Computed values

Crystal; Space group; Case; Functional; Remark; Result
TaRhCo; No. 194; biaxially strained by +3% in the (0001) plane, cell otherwise fixed; PBEsol; -; "mean density of states in a window of roughly ±0.2 eV centred on EF 1.002 states/eV per atom; energy relative to the unstrained structure 47.28 meV/atom; mean in-plane normal stress in the tension-positive convention 17.27 GPa"
BaLa; No. 187; -; HSEsol; -; "mean density of states in a window of roughly ±0.2 eV centred on EF 1.660 states/eV per atom; Hill shear modulus 6.54 GPa; isotropic Young's modulus in the Voigt–Reuss–Hill (VRH) scheme 17.27 GPa; c11 25.81 GPa; c12 16.64 GPa; c13 6.15 GPa"
PdSi2; I4/mcm; -; TM; -; mean density of states in a window of roughly ±0.2 eV centred on EF 0.360 states/eV per atom
HfMoV4; No. 216; -; HSE06; -; "mean density of states in a window of roughly ±0.2 eV centred on EF 1.153 states/eV per atom; c11 150.9 GPa; c12 227.1 GPa; c44 25.28 GPa"
MnIn; No. 221; -; HISS; not the ground state; "mean density of states in a window of roughly ±0.2 eV centred on EF 0.376 states/eV per atom; degree of spin polarisation around EF -3.87 %; maximum local spin moment 4.638 μ_B"
IrZnIn2; No. 194; -; OFR2; -; mean density of states in a window of roughly ±0.2 eV centred on EF 0.227 states/eV per atom
TaV2Mo5; No. 139; -; HISS; -; mean density of states in a window of roughly ±0.2 eV centred on EF 0.446 states/eV per atom
Ti4GaSn; No. 187; under biaxial strain of -4.5% in the (11-20) plane; optB88-vdW; -; "mean density of states in a window of roughly ±0.2 eV centred on EF 0.948 states/eV per atom; energy relative to the unstrained structure 55.17 meV/atom; mean in-plane normal stress in the tension-positive convention -12.93 GPa"
MgTiCuPt; I-4m2; on the lattice of MgTiIrPt; r2SCAN; -; "mean density of states in a window of roughly ±0.2 eV centred on EF 0.659 states/eV per atom; mean Fermi speed 3.235 10⁵ m/s; direction-averaged ωp 3.792 eV; unscreened plasma energy in the basal plane 4.032 eV; ωp ∥ c 3.261 eV; bulk resistivity × MFP, directional mean 12.90 10⁻¹⁶ Ω m²"
Zr2MoAu; No. 123; -; WC; -; "mean density of states in a window of roughly ±0.2 eV centred on EF 0.811 states/eV per atom; mean Fermi speed 3.909 10⁵ m/s"
MgAg4Sn; No. 216; at the lattice parameters of MgCu4Sn; PBEsol; -; mean density of states in a window of roughly ±0.2 eV centred on EF 0.127 states/eV per atom
NbMo; No. 35; -; HSE06; -; mean density of states in a window of roughly ±0.2 eV centred on EF 0.605 states/eV per atom
PdAl2; P-62m; -; MS-B86bl; -; mean density of states in a window of roughly ±0.2 eV centred on EF 0.331 states/eV per atom
MgTaIr2; No. 139; -; rev-vdW-DF2; -; "mean density of states in a window of roughly ±0.2 eV centred on EF 0.250 states/eV per atom; mean Fermi speed 7.331 10⁵ m/s"
TiRh3; No. 221; [001] axis strained uniaxially by +3%; rMS-RPBEl; -; "mean density of states in a window of roughly ±0.2 eV centred on EF 0.873 states/eV per atom; mean Fermi speed 4.115 10⁵ m/s; energy relative to the unstrained structure 9.416 meV/atom; longitudinal stress in uniaxial tension (+) or compression (−) 7.661 GPa"
TiMn2Ga; Fm-3m; +1.2% biaxial strain in the (001) plane; r2SCAN+rVV10; doubtful; "mean density of states in a window of roughly ±0.2 eV centred on EF 0.722 states/eV per atom; mean Fermi speed 4.065 10⁵ m/s; degree of spin polarisation around EF -25.94 %; maximum local spin moment 3.233 μ_B; energy relative to the unstrained structure 1.624 meV/atom; mean in-plane normal stress in the tension-positive convention 1.516 GPa"